First-principles data

According to PET-MAD-S 1.6 (machine-learned potential), Ni2Ag3Cu2Ga in Pmmm, no. 47 (at 12 GPa) has a volume of 13 Å³ per atom.
Experiment gives Bi2S3 (Pnma) a smallest direct gap of 1.7 eV (electrodeposited film). At the PBE+D3(BJ) level, bismuthinite (bismuth(III) sulfide) (+2.4% biaxial strain in the (001) plane) shows a calculated smallest direct gap of 1.278 eV.
According to PBE, a nanosheet of WMoSe4 has an electron affinity of 3.8 eV.
According to PBEsol, H4MnO2Cl2 in C2/m, no. 12 (remark: not the ground state) has a shear modulus (Hill average) of 6.36 GPa, a Young's modulus (Hill average) of 17.28 GPa, a largest spin moment on one atom of 4.037 μB, a Poisson's ratio (Hill average) of 0.358, a longitudinal speed of sound in a polycrystal of 3.513 km/s and a transverse speed of sound in a polycrystal of 1.654 km/s.
At the rSCAN level, Al6P5As in P3m1 (at 1 GPa) shows a hole mass (harmonic mean over directions) of 0.410 m_e.
At the r2SCAN level, ω-tantalum metal in P6/mmm, no. 191 shows a lowest optical phonon at the zone centre (negative if imaginary) of -100.9 cm⁻¹.
According to PET-OMat-S (machine-learned potential), TaNbC2 in P-6, no. 174 (+0.8% biaxial strain in the (0001) plane) has an energy relative to the unstrained cell of 2.534 meV/atom and a mean in-plane stress, positive in tension of 4.059 GPa.
According to PET-OMat-S (machine-learned potential), PtLi4 in Im-3m, no. 229 has a longitudinal speed of sound in a polycrystal of 3.726 km/s, a transverse speed of sound in a polycrystal of 1.971 km/s and an elastic Debye temperature of 243.2 K.